crystal & space group & theory & result & observed \\
\hline
BaY2Au3Ge3 & P-3m1 & PBE & density 8.76 g/cm³; cohesive energy 4.19 eV/atom; states at Fermi level 0.45 per eV per atom & - \\
SrAgBi & #194 & r²SCAN+rVV10 & density 7.58 g/cm³; energy above competing phases -33 meV/atom; cohesive energy 3.27 eV/atom; states at Fermi level 0.01 per eV per atom & - \\
hexagonal Gd2O2S & - & r2SCAN & density 7.33 g/cm³; energy above competing phases -119 meV/atom; cohesive energy 6.76 eV/atom & density 7.34 g/cm³ \\
LaLuAg2 & #225 & r2SCAN & density 8.76 g/cm³; cohesive energy 3.75 eV/atom; states at Fermi level 0.611 per eV per atom & - \\
Ba2Mg(O2)3 & #15 & r²SCAN+rVV10 & density 5.20 g/cm³; cohesive energy 4.57 eV/atom & - \\
La3Fe2Si2P & #139 & r2SCAN & density 5.49 g/cm³; energy above competing phases 77 meV/atom; cohesive energy 5.01 eV/atom; states at Fermi level 0.85 per eV per atom & - \\
IrZnGa & Pnma & r2SCAN & density 12.82 g/cm³; energy above competing phases 65 meV/atom; cohesive energy 4.16 eV/atom; states at Fermi level 0.30 per eV per atom & - \\
ThRhP & #109 & r2SCAN & density 10.20 g/cm³; energy above competing phases 9 meV/atom; cohesive energy 6.36 eV/atom; states at Fermi level 0.55 per eV per atom & - \\
KSmSe2 & R-3m & r²SCAN+rVV10 & density 4.85 g/cm³; energy above competing phases -174 meV/atom & - \\
RbI2 & #123 & r²SCAN+rVV10 & density 3.96 g/cm³; energy above competing phases 57 meV/atom; cohesive energy 2.36 eV/atom & - \\
Ba2Pd6Cd & #166 & r2SCAN & density 9.14 g/cm³; energy above competing phases 5 meV/atom; cohesive energy 3.86 eV/atom; states at Fermi level 0.31 per eV per atom & - \\
GaHf11N12 & #38 & r2SCAN & density 11.73 g/cm³; energy above competing phases 78 meV/atom; cohesive energy 7.18 eV/atom; states at Fermi level 0.25 per eV per atom & - \\
SmRuGe & #129 & PBEsol & density 8.96 g/cm³; states at Fermi level 0.85 per eV per atom & - \\
Li7AlTa2O10 & P-1 & r2SCAN & density 5.59 g/cm³; energy above competing phases 13 meV/atom; cohesive energy 5.70 eV/atom & - \\
Sr2PtAu & Fm-3m & r2SCAN & density 9.08 g/cm³; energy above competing phases 58 meV/atom; cohesive energy 3.97 eV/atom; states at Fermi level 0.51 per eV per atom & - \\
LaYAl2O6 & #11 & r2SCAN & density 5.93 g/cm³; energy above competing phases 28 meV/atom; cohesive energy 6.83 eV/atom & - \\
RaSrSbH & #129 & r²SCAN+rVV10 & density 5.90 g/cm³; energy above competing phases -12 meV/atom; cohesive energy 3.23 eV/atom & - \\
CeNiGa & #62 & r2SCAN & density 8.10 g/cm³; energy above competing phases 26 meV/atom; cohesive energy 4.40 eV/atom; states at Fermi level 1.18 per eV per atom & - \\
AcRuSi3 & #107 & r2SCAN & density 7.19 g/cm³; cohesive energy 5.41 eV/atom; states at Fermi level 0.378 per eV per atom & - \\
ThIr4B4 & #86 & r2SCAN & density 14.71 g/cm³; energy above competing phases 6 meV/atom; cohesive energy 7.21 eV/atom; states at Fermi level 0.30 per eV per atom & - \\
Cd3Sc2O6 & #12 & r2SCAN & density 6.03 g/cm³; energy above competing phases 95 meV/atom; cohesive energy 4.92 eV/atom & - \\
CsScO2 & #14 & r2SCAN & density 4.02 g/cm³; energy above competing phases 71 meV/atom; cohesive energy 5.44 eV/atom & - \\
PrRu2P2 & #139 & LDA & density 8.45 g/cm³; states at Fermi level 0.44 per eV per atom & - \\
antiperovskite SrPt3P & - & r2SCAN & density 12.68 g/cm³; energy above competing phases -31 meV/atom; cohesive energy 5.38 eV/atom; states at Fermi level 0.44 per eV per atom & - \\
Sm9S8F11 & #44 & r2SCAN & density 6.44 g/cm³; energy above competing phases 42 meV/atom & - \\
InSn2Te4 & #166 & r²SCAN+rVV10 & density 6.47 g/cm³; energy above competing phases -2 meV/atom; cohesive energy 3.12 eV/atom; states at Fermi level 0.33 per eV per atom & - \\
Bi2SiO5 & #36 & r2SCAN & density 7.82 g/cm³; energy above competing phases 11 meV/atom; cohesive energy 4.91 eV/atom & - \\
GdCuOSe & P4/nmm & r2SCAN & density 7.85 g/cm³; energy above competing phases -3 meV/atom; cohesive energy 5.47 eV/atom & - \\
MgSiI4 & P2/c & r²SCAN+rVV10 & density 4.52 g/cm³; energy above competing phases 159 meV/atom; cohesive energy 2.70 eV/atom & - \\
hexagonal RhB & - & PBE & density 9.22 g/cm³; energy above competing phases -59 meV/atom; cohesive energy 6.38 eV/atom; states at Fermi level 0.14 per eV per atom & - \\
Bi2MgTiO6 & #107 & r²SCAN+rVV10 & density 7.53 g/cm³; energy above competing phases 51 meV/atom; cohesive energy 5.15 eV/atom & - \\
RbCeO2(OH) & #51 & r²SCAN+rVV10 & density 4.90 g/cm³; cohesive energy 5.15 eV/atom & - \\